crystal & system & theory & remark & IE from the bulk valence band edge (two-face mean) [eV] \\
\hline
vacuum-separated HfO₂ (001) slab containing 4 cation planes and constructed from the tetragonal structure (space group P42/nmc) & indexed with a = 3.6 Å, b = 3.6 Å, c = 5.2 Å, no adsorbates & HSE06 on r2SCAN+rVV10 geometries & this method missed its lab check; it may have no barrier to the lower form; only metastable; the k-mesh can miss a band edge & 8.92 \\